Calculated properties

CuInPtSc [No. 216]; SCAN; DOS near E<sub>F</sub> (about ±0.2 eV) 0.451 states/eV per atom; Fermi velocity averaged over the Fermi surface 6.114 10⁵ m/s
MgPt<sub>6</sub>Ti [No. 123]; LDA; DOS near E<sub>F</sub> (about ±0.2 eV) 0.609 states/eV per atom
BaCd2Sb [P4mm], on the lattice of BaIn2Sb; r2SCAN+D3(BJ); DOS near E<sub>F</sub> (about ±0.2 eV) 0.471 states/eV per atom; Fermi velocity averaged over the Fermi surface 4.581 10⁵ m/s
L12 Pt<sub>3</sub>Ti [No. 221], uniaxially strained by -2% along [111]; HSE06; DOS near E<sub>F</sub> (about ±0.2 eV) 0.208 states/eV per atom; Fermi velocity averaged over the Fermi surface 3.662 10⁵ m/s; elastic strain energy 7.610 meV atom⁻¹; stress along the uniaxial loading direction (positive for tension) -8.182 GPa
Au<sub>3</sub>Mg<sub>5</sub> [No. 65]; HSE06; DOS near E<sub>F</sub> (about ±0.2 eV) 0.271 states/eV per atom
ScPd6Sb [P4/mmm]; TASK; DOS near E<sub>F</sub> (about ±0.2 eV) 0.330 states/eV per atom
Hf<sub>3</sub>P<sub>4</sub>Ti [No. 156]; r2SCAN+rVV10; DOS near E<sub>F</sub> (about ±0.2 eV) 0.283 states/eV per atom
GeRu<sub>5</sub> [No. 164], keeping the Fe<sub>5</sub>Ge lattice; HSE06; DOS near E<sub>F</sub> (about ±0.2 eV) 0.747 states/eV per atom
As<sub>2</sub>LaTa [No. 166]; optB88-vdW; DOS near E<sub>F</sub> (about ±0.2 eV) 0.434 states/eV per atom; Fermi velocity averaged over the Fermi surface 3.915 10⁵ m/s
V2Mn [I4/mmm]; HISS; DOS near E<sub>F</sub> (about ±0.2 eV) 0.343 states/eV per atom; Fermi velocity averaged over the Fermi surface 5.838 10⁵ m/s
Bi2Te3-type In<sub>2</sub>Te<sub>3</sub> [No. 166], uniaxially strained by -1.2% along [0001]; HSE06+D3(BJ); DOS near E<sub>F</sub> (about ±0.2 eV) 0.163 states/eV per atom; elastic strain energy 0.581 meV atom⁻¹; stress along the uniaxial loading direction (positive for tension) -0.552 GPa
Ag<sub>2</sub>GeSnSr [No. 44]; r2SCAN+SOC; DOS near E<sub>F</sub> (about ±0.2 eV) 0.262 states/eV per atom
GeNiY [No. 194]; r2SCAN (remark: doubtful: it relaxed to a cell whose proportions differ from the given one's by over 8%); DOS near E<sub>F</sub> (about ±0.2 eV) 0.930 states/eV per atom; modulus of rigidity (Hill average) 37.95 GPa; Young's modulus (Voigt–Reuss–Hill average) 101.2 GPa; elastic tensor component C<sub>11</sub> 186.2 GPa; elastic tensor component C<sub>12</sub> 98.63 GPa; elastic tensor component C<sub>13</sub> 86.16 GPa
CdYZn<sub>4</sub> [No. 191], keeping the MgYZn<sub>4</sub> lattice; PBEsol; DOS near E<sub>F</sub> (about ±0.2 eV) 0.460 states/eV per atom; free-carrier plasma energy averaged over all directions 5.710 eV; intraband plasma energy for polarisation parallel to the basal plane 5.449 eV; c-axis unscreened plasma energy 6.197 eV; ⟨ρλ⟩ (orientational average) 10.74 10⁻¹⁶ Ω m²; basal-plane ρλ 11.86 10⁻¹⁶ Ω m²
Y2Pt6B [Fm-3m], on the lattice of Y2Ni6B; vdW-DF2; DOS near E<sub>F</sub> (about ±0.2 eV) 0.629 states/eV per atom
Al<sub>3</sub>W [No. 25]; r2SCAN+D3(BJ)-ATM; DOS near E<sub>F</sub> (about ±0.2 eV) 0.310 states/eV per atom; Fermi velocity averaged over the Fermi surface 5.676 10⁵ m/s